Simulation summary

Q: What does ωB97M-V//ωB97X-D3(BJ) give for the gas-phase dissociative ionization e⁻ + AlMe2(PH3) → AlMe(PH3)⁺ + CH3 + 2 e⁻ (remark: not checked against measurements)?
A: The thermochemical reaction threshold ΔE(0 K) is 8.75 eV.

Q: What does DD-RSH-CAM give for a sodium dopant on a tin site (Na_Sn) in rutile tin(IV) oxide (P42/mnm) (remark: this charge state isn't settled)?
A: The nearest-neighbour Na–O distance, charge state +1 is 2.15 Å, the distance of the Na atom from the lattice site, charge +1 is 0.00 Å, the nearest-neighbour Na–O distance, charge state -1 is 2.19 Å, the distance of the Na atom from the lattice site, charge -1 is 0.00 Å, the nearest-neighbour Na–O distance, charge state -2 is 2.20 Å and the distance of the Na atom from the lattice site, charge -2 is 0.09 Å.

Task: estimate the CCSD(T)//ωB97X-D3(BJ) result for the gas-phase dissociative electron attachment e⁻ + SiCpF → SiF⁻ + Cp (remark: not checked against measurements).
Answer: thermochemical reaction threshold ΔE(0 K) 2.44 eV

Task: estimate the rev-vdW-DF2 result for HCN/Rh(211) (remark: this method missed its lab check).
Answer: E_ads (negative if bound) -2.24 eV and E_form (ref. CH4(g), NH3(g), H2(g)) 0.97 eV

Q: What does r²SCAN give for vacancy-compensated Si-doped AlN in the layered hexagonal phase, kept flat, with 6.25% Si and 2.08% vacancies per cation site (unstressed, disorder represented by a single Al44Si3N48 quasirandom cell) (remark: the same calculation in HSE06 missed its lab check)?
A: The calculated Eg (counting any defect levels) is 3.81 eV.

Q: What does r2SCAN on r2SCAN+rVV10 geometries give for an O atom (in ClMoO2; bonded to Mo, and to Hf of the surface) of the adsorbed product of the step O-H* + MoO2Cl2 → O-MoO2Cl* + HCl on hydroxylated monoclinic HfO2(001), with 7.6 bridging OH per nm² (coverage 0.95 per nm²) (remark: the product may have lower forms)?
A: The ground-state q_Bader(O) is -0.94 e, the Bader charge of O with the core hole (hole charge included) is -0.63 e and the number of electrons gained by the adsorbate on core-hole formation from Bader analysis, which overestimates the charge transfer is 0.36.

Task: estimate the r2SCAN + spin-orbit coupling result for tetragonal Ta2Se8I (I422) (r2SCAN-optimized geometry) (remark: without dispersion, so weakly bound layers or chains may lie too far apart).
Answer: ρ₀λ product along a (constant mean free path approximation) 3240 ×10⁻¹⁶ Ω m², ρλ along the c axis at constant λ 43.6 ×10⁻¹⁶ Ω m² and resistivity-mean free path product ρλ in the constant-λ approximation (from the orientationally averaged conductivity) 127 ×10⁻¹⁶ Ω m²

Q: What does RPBE//rev-vdW-DF2 give for surface decomposition of SiBr2Cl* to SiBrCl* + Br* on the Si termination of TaSi2(10-12)?
A: The activation energy (Ea) relative to the adsorbed reactant state is 0.18 eV.